gaseous CoCl2(AsH3)⁻, triplet, in loosely held pieces, anion of: (arsine)dichlorocobalt by ωB97X-D3(BJ) → shortest Co-Cl distance 2.175 Å, Co-As distance 3.775 Å